Simulation summary

Compound & Case & Functional & Remark & Thermochemical threshold at 0 K [eV] \\
\hline
the gas-phase dissociative electron attachment e⁻ + MoO2I → MoO2⁻ + I & - & ωB97M-V//ωB97X-D3(BJ) & not checked against measurements & 0.98 \\
dissociative electron capture by gaseous SbBr$_2$(NH$_2$) to give SbBr(NH$_2$)⁻ and atomic bromine & - & PBE0-D3(BJ)//ωB97X-D3(BJ) & not checked against measurements & 1.43 \\
gas-phase dissociative electron attachment e⁻ + TaMe → Ta⁻ + CH3 & - & PBE0-D3(BJ)//ωB97X-D3(BJ) & not checked against measurements; an atom's spin-orbit lowering may be too small & 2.40 \\
gas-phase ion-pair formation e⁻ + Cu(acac)(N2) → Cu(N2)⁺ + acac⁻ + e⁻ & acac: acetylacetonato & PBE0-D3(BJ)//ωB97X-D3(BJ) & not checked against measurements & 8.25 \\
the gas-phase dissociative ionization e⁻ + GaMe(NH2)2 → Ga(NH2)2⁺ + CH3 + 2 e⁻ & - & ωB97M-V//ωB97X-D3(BJ) & not checked against measurements & 9.95 \\
electron-induced loss of a singly charged hydrogen cation from gas-phase GeH$_4$ leaving neutral GeH$_3$ and 2 free electrons & - & ωB97M-V//ωB97X-D3(BJ) & not checked against measurements & 17.01 \\
the gas-phase ion-pair formation e⁻ + TeMe → Te⁻ + CH3⁺ + e⁻ & - & CCSD(T)//ωB97X-D3(BJ) & not checked against measurements & 10.13 \\
gas-phase dissociative ionization e⁻ + TaCl4(SMe) → TaCl3(SMe)⁺ + Cl + 2 e⁻ & - & B2GP-PLYP-D3(BJ)//ωB97X-D3(BJ) & not checked against measurements & 10.53 \\
the gas-phase dissociative ionization e⁻ + SiCl2(OMe2) → SiCl2⁺ + Me2O + 2 e⁻ & - & r2SCAN-D4//ωB97X-D3(BJ) & not checked against measurements & 9.99 \\
SH⁻ + Al(SH) fragmentation channel in DEA to gaseous Al(SH)$_2$ & - & CCSD(T)//ωB97X-D3(BJ) & not checked against measurements & -0.01 \\
gas-phase dissociative electron attachment e⁻ + AlH3(OMe2) → AlH2(OMe2) + H⁻ & - & B2GP-PLYP-D3(BJ)//ωB97X-D3(BJ) & not checked against measurements & 3.16 \\
gas-phase ion-pair dissociation e⁻ + GeOBr$_2$ → GeOBr⁺ (rearranged) + Br⁻ + e⁻ & - & ωB97M-V//ωB97X-D3(BJ) & not checked against measurements & 8.09 \\
the gas-phase dissociative ionization e⁻ + 4-CF3C6H4NH2 → C7H6F2N (SMILES Nc1ccc([C](F)F)cc1) + F⁺ + 2 e⁻ & parent molecule: 4-(trifluoromethyl)aniline & B2GP-PLYP-D3(BJ)//ωB97X-D3(BJ) & this method's mean absolute error is over its lab check's limit; spin-contaminated & 22.50 \\
gas-phase dissociative ionization e⁻ + CaMe2 → CaMe⁺ + CH3 + 2 e⁻ & - & B2GP-PLYP-D3(BJ)//ωB97X-D3(BJ) & not checked against measurements & 7.52 \\
reaction PtBr$_2$(CO)$_2$(g) + e⁻ → PtBr$_2$(CO)⁻(g) + CO⁺(g) + e⁻ & - & B2GP-PLYP-D3(BJ)//ωB97X-D3(BJ) & not checked against measurements & 12.64 \\
dissociative electron attachment to gas-phase MoFCl$_2$ yielding Cl⁻ and MoFCl & - & CCSD(T)//ωB97X-D3(BJ) & not checked against measurements & 0.50 \\